Simulation summary

PBEsol run on LiNa2 (Cmcm) finished: volume = 30.9 Å³/atom
PBEsol run on LaSrI4 (001) surface (C2/c), 12.4 Å thick layer finished: ionization energy = 2.69 eV
PET-OMat-S (machine-learned potential) run on InScYN3 (Imm2), Sn at the In position (Sn_In), 1 in every 5 substituted finished: substitution energy = 0.47 eV
r2SCAN run on Sn2GeSeTe2 (P3m1) finished: mean electron effective mass = 0.27 m_e
r2SCAN+rVV10 run on NiCo2Si6 (100) surface (I4/mmm), 7.6 Å thick layer finished: work function = 5.14 eV
LDA run on MgCdZnTe3 (Imm2) finished: volume = 30.6 Å³/atom
AM05 run on Si2CGe (R3m) finished: density of states within about 0.4 eV of the Fermi level = 0.268 states/eV per atom
PBE+D3 run on Al3PAs2 (100) surface (I-4m2), 4.0 Å thick layer (remark: doubtful: it includes the strain energy of another functional's geometry) finished: surface energy = 0.78 J/m2
MACE-MPA-0 (machine-learned potential) run on PdCo3 (110) surface (Pmmm), 4.1 Å thick layer finished: surface energy = 1.75 J/m2
PBE run on rock-salt PbSe (Fm-3m), neutral H interstitial, 32-atom cell finished: calculated gap between filled and empty levels = 0.000 eV, calculated widest gap near the Fermi level = 0.219 eV; vs lab value: undoped PbSe (halite, Fm-3m): band gap 0.27 eV
PBEsol run on TiP (Fm-3m), neutral Ti vacancy, 32-atom cell, P-rich (remark: doubtful) finished: formation energy = 0.36 eV
MACE-MPA-0 (machine-learned potential) run on SrCaFe4As4 (Cmmm) finished: formation energy = -0.52 eV/atom